Calculated properties

We ran r²SCAN on the (310) surface of ThWCoSi2 (Cccm) and found that its surface energy is 1.83 J/m2. When Li2MgSnSe4 (Pc) is calculated with r2SCAN+rVV10, the formation energy is -1.09 eV/atom. When Ti2Nb4N3Cl4F2 (C2/m) is calculated with r2SCAN+D4 (remark: the magnetic order is undecided), the net magnetic moment is 0.06 μB/atom. When ScNb2AlB4 (P6_3/mmc) is calculated with r²SCAN, the volume is 11.6 Å³/atom. We ran HSE on DyCuO2 (P6_3/mmc) (remark: 4f levels left out) and found that its theoretical band gap is 3.94 eV. When Pb4B6O13 (I-43m) is calculated with a calculation of effective masses (r2SCAN on HSE06's structure, without spin-orbit coupling), the distance from the electrons' edge to the other spin's is 0.00 eV, the electrons' distance to the next band at their edge is 0.00 eV, the holes' least distance to the next band, among the states near their edge is 0.00 eV, the hole mass in the lightest direction is 8.29 mₑ, the hole mass in the heaviest direction is 8.29 mₑ and the distance from the holes' edge to the other spin's is 0.00 eV. When the (11-21) facet of TlBi2 (P6/mmm) is calculated with r2SCAN+rVV10, the surface energy is 0.47 J/m2. When the (001) facet of HgIr2Se4 (P2/m) is calculated with r²SCAN, the surface energy is 0.15 J/m2. We ran r²SCAN on interstitial H in BeAl2SiO6 (Pna21) and found that its binding energy of one added H atom is -3.82 eV, its volume that one added H atom takes up is 2.9 Å³ and its change of the cell's net moment with one H atom added is 1 μB. We ran HSE on Rb2GdScO4 (P2/c) (remark: the magnetic order is undecided) and found that its net magnetic moment is 0.00 μB/atom. When ThRu3 (P4/mbm) is calculated with r²SCAN, the bulk modulus is 197 GPa. We ran r2SCANh on AgBi11In20O48 (C2) and found that its theoretical least direct gap is 1.03 eV, its theoretical band gap with spin-orbit coupling is 1.02 eV, its density is 7.75 g/cm³ and its energy above competing phases is 137 meV/atom.